Calculated properties

a T-phase (P4mm) BaTiO₃ (001) layer between two grounded Pt (001) contacts (17 cation planes thick, ending in BaO, fcc Pt strained to fit the film, abrupt single-domain model, with Ca in place of all the outermost cations at its top interface, polarized away from the top interface) was studied in r²SCAN+rVV10 (remark: not checked against measurements), where its out-of-plane polarization at the film center normalized to the bulk value equals 107 %.

a shorted MIM capacitor with a wurtzite AlN(0001) dielectric and Pt(111) electrodes (8 cation planes thick, fcc Pt strained to fit the film, abrupt single-domain model, with 1/3 N removed and 1/3 O added for each outermost cation at its top interface, polarized away from the top interface) was studied in r²SCAN+rVV10 (remark: not checked against measurements; an electrode reconstructed), where its out-of-plane polarization at the film center normalized to the bulk value equals 100 %.